According to r²SCAN-L, SnPd2Mg [Fm-3m, cubic] has a formation energy of -0.6 eV per atom. At the RPA@r²SCAN level, CuPdTi2 [P4/mmm, tetragonal] shows a formation energy of -0.3 eV per atom. At the MACE-MPA-0+D3(BJ) (machine-learned potential) level, Mg2Be2OTe3 [P-4m2, tetragonal] shows a formation energy of -0.6 eV per atom. According to optB88-vdW, Ga3AlN2P2 [Cmm2] has a formation energy of -0.5 eV per atom. According to rVV10, Ga2TeSH2 [P1, triclinic] has a formation energy of -0.3 eV per atom. According to r²SCAN, Mg7CdO8 [R-3m] has a formation energy of -2.8 eV per atom. At the HSE06 level, Mg2BaGe2 [I4/mmm, tetragonal] shows a formation energy of -0.5 eV per atom. At the LDA level, Mo3TaNb2 [P4mm, tetragonal] (remark: doubtful: it includes the strain energy of another functional's geometry) shows a formation energy of -0.1 eV per atom. At the SCAN+rVV10 level, InAuI4 [I-4, tetragonal] shows a formation energy of -0.6 eV per atom. According to GGA-PBEsol, Ti5WIn2 [I4/mmm] has a formation energy of -0.2 eV per atom. At the r²SCAN level, Ti2Si [Immm, orthorhombic] shows a formation energy of -0.5 eV per atom. At the GGA-PBEsol level, Al8CdMgSr2 [Immm, orthorhombic] shows a formation energy of -0.1 eV per atom. According to GGA-PBEsol, PtRh3B4 [C222, orthorhombic] (remark: doubtful: it relaxed to a cell whose proportions differ from the given one's by over 8%) has a formation energy of 0.1 eV per atom. According to r²SCAN, LuCuSSe [P3m1] has a formation energy of -1.5 eV per atom. According to GGA-PBEsol, RbCsSe [F-43m, cubic] has a formation energy of -1.1 eV per atom. At the optB88-vdW level, AuRb2Cs2I2Br [Cmmm, orthorhombic] (remark: doubtful: it includes the strain energy of another functional's geometry) shows a formation energy of -1.5 eV per atom.